DFT results

V2CrRh (space group P4/mmm) by r²SCAN with spin–orbit coupling → MCA constant 0.036 MJ/m³, MAE 0.0041 meV per magnetic atom
monoclinic Mg3VO4 (space group P2/c) by r²SCAN with spin–orbit coupling → MCA constant 0.0090 MJ/m³, MAE 0.0043 meV per magnetic atom
rhombohedral V2GeN (space group R-3m) by r²SCAN with spin–orbit coupling → MCA constant -0.089 MJ/m³, MAE -0.013 meV per magnetic atom
monoclinic BaFe(AsO4)2 (space group C2/m) by r²SCAN with spin–orbit coupling → MCA constant 0.045 MJ/m³, MAE 0.047 meV per magnetic atom
tetragonal Rh3Sn (space group I4/mmm) by r²SCAN with spin–orbit coupling → MCA constant -0.93 MJ/m³, MAE -0.12 meV per magnetic atom
tetragonal MnCoZnGa (space group I-42m) by r²SCAN with spin–orbit coupling → MCA constant -0.036 MJ/m³, MAE -0.0057 meV per magnetic atom
orthorhombic LaCo2Ni3 (space group Cmmm) by r²SCAN with spin–orbit coupling → MCA constant 0.098 MJ/m³, MAE 0.013 meV per magnetic atom, anisotropy field 0.42 T, magnetic hardness parameter κ 0.59, theoretical (BH)_max 69 kJ/m³
hexagonal Y3FeIn3Ge2 (space group P-62m) by r²SCAN with spin–orbit coupling → MCA constant 0.034 MJ/m³, MAE 0.042 meV per magnetic atom
FeZnGe (space group Pmmm) by r²SCAN with spin–orbit coupling → MCA constant 0.20 MJ/m³, MAE 0.059 meV per magnetic atom
tetragonal Pd3Pt (space group I4/mmm) by r²SCAN with spin–orbit coupling → MCA constant 1.04 MJ/m³, MAE 0.097 meV per magnetic atom, anisotropy field 7.9 T, magnetic hardness parameter κ 3.44, theoretical (BH)_max 22 kJ/m³
tetragonal MgFe2Pt9 (space group P4/mmm) by r²SCAN with spin–orbit coupling → MCA constant -0.32 MJ/m³, MAE -0.18 meV per magnetic atom
triclinic C10H14MnN4O8 (space group P-1) by r²SCAN with spin–orbit coupling → MCA constant 0.0085 MJ/m³, MAE 0.018 meV per magnetic atom
tetragonal MgCoZn2 (space group I4/mmm) by r²SCAN with spin–orbit coupling → MCA constant -0.080 MJ/m³, MAE -0.028 meV per magnetic atom
Zr3Co2Al5 (space group P4/mbm) by r²SCAN with spin–orbit coupling → MCA constant -0.032 MJ/m³, MAE -0.016 meV per magnetic atom
tetragonal RhPd2Pt (space group P4/mmm) by r²SCAN with spin–orbit coupling → MCA constant 4.90 MJ/m³, MAE 1.8 meV per magnetic atom, anisotropy field 27 T, magnetic hardness parameter κ 5.46, theoretical (BH)_max 41 kJ/m³
monoclinic FeNbTe2 (space group P21/c) by r²SCAN with spin–orbit coupling → MCA constant 0.22 MJ/m³, MAE 0.13 meV per magnetic atom, anisotropy field 2.2 T, magnetic hardness parameter κ 2.14, theoretical (BH)_max 12 kJ/m³
monoclinic V3MnFe (space group C2/m) by r²SCAN with spin–orbit coupling → MCA constant 0.030 MJ/m³, MAE 0.0023 meV per magnetic atom
monoclinic FeRh4 (space group C2/m) by r²SCAN with spin–orbit coupling → MCA constant 0.43 MJ/m³, MAE 0.18 meV per magnetic atom
orthorhombic V5WMn6 (space group Cmmm) by r²SCAN with spin–orbit coupling → MCA constant 0.48 MJ/m³, MAE 0.044 meV per magnetic atom
tetragonal ZrMnNiSi2 (space group I-4m2) by r²SCAN with spin–orbit coupling → MCA constant 0.17 MJ/m³, MAE 0.074 meV per magnetic atom
tetragonal Ti3CrRu4 (space group P4/mmm) by r²SCAN with spin–orbit coupling → MCA constant 0.38 MJ/m³, MAE 0.27 meV per magnetic atom
MgZrNi10 (space group Pmmm) by r²SCAN with spin–orbit coupling → MCA constant 0.48 MJ/m³, MAE 0.045 meV per magnetic atom, anisotropy field 4.0 T, magnetic hardness parameter κ 2.54, theoretical (BH)_max 19 kJ/m³
CrCo2Ir (space group Cmcm) by r²SCAN with spin–orbit coupling → MCA constant 0.69 MJ/m³, MAE 0.070 meV per magnetic atom, anisotropy field 7.6 T, magnetic hardness parameter κ 4.05, theoretical (BH)_max 11 kJ/m³
tetragonal ZrNbMn2 (space group P4/mmm) by r²SCAN with spin–orbit coupling → MCA constant -0.29 MJ/m³, MAE -0.064 meV per magnetic atom